Computed values

| compound | space group | system | functional | remark | result |
|---|---|---|---|---|---|
| hafnium oxide (HfO2) | Pca2_1 | La_Hf-H_i pair, charge +1, spin 1/2, about C1 symmetry, nucleus: H with 1 O at 0.97 Å, 2 Hf at 2.40 to 2.43 Å and 1 La at 2.87 Å, part of the defect, 3.94 Å from the atom with the most spin | DD-PBE0 on HSE06 geometries | a lower, rearranged state exists; the electron may be partly the host's own | ¹H Fermi contact coupling -0.23 MHz; ¹H dipolar hyperfine coupling T (A∥ = a_iso + 2T) 0.87 MHz; N↑ − N↓ in the atom's Voronoi cell 0.000 electrons |
| initially bare CoSi2(111), ending in a Si-Co-Si trilayer, after adsorbing 16.4 N per nm² | - | 1.10 nm² cell | r²SCAN+rVV10 | a rebuilt layer, which a real surface needn't reach; r2SCAN+rVV10's magnetism here may be an artefact | mean Bader charge before modification of surface Co bonded to 1 N of the added atoms -1.02 e; final-state mean Bader charge of surface cobalt bonded to 1 added N -0.43 e; average backbond length to Si before the modification for surface Co bound to 1 of the added N (intact backbonds only) 2.298 Å; ⟨d(Co–Si)⟩ of the intact back bonds after modification for surface Co bonded to 1 of the added N atoms 2.291 Å |